{"compound": "Ru(10-15) surface reaction C2(ad) → 2 C(ad)", "method": "r²SCAN+rVV10//rev-vdW-DF2", "remark": "not checked against measurements", "reaction energy with each species adsorbed separately [eV]": 0.09}
{"compound": "the reaction MoCpN(CO)* → MoCp(CO)* + N* on Mo(110)", "method": "r²SCAN+rVV10//rev-vdW-DF2", "remark": "this method puts whole depositions too far uphill; close to its periodic image, so may depend on the cell's size", "reaction energy with each species adsorbed separately [eV]": 0.48}
{"compound": "amorphous SiO2 with 4.1 OH/nm²", "system": "reaction WF6 → WF5* + F* at a full inhibitor layer of bis(dimethylamino)dimethylsilane (bound by SiMe2(NMe2)2 + H* → SiC4H12N* + C2H7N; 2.1 per nm²), cell footprint 1.45 nm²", "method": "HSE06-D3(BJ)//r²SCAN+rVV10", "remark": "not checked against measurements; a product has no bond to the surface, and might desorb; a surface atom is drawn up, over an unknown barrier; one patch of a glass that a learned potential made; the slab has a lower form", "adsorbed-product state energy with respect to the isolated reactants [eV]": -0.71}
{"compound": "the reaction RhF2* → RhF* + F* on Rh(111)", "method": "optB88-vdW//rev-vdW-DF2", "remark": "this method puts whole depositions too far uphill", "reaction energy with each species adsorbed separately [eV]": 0.28}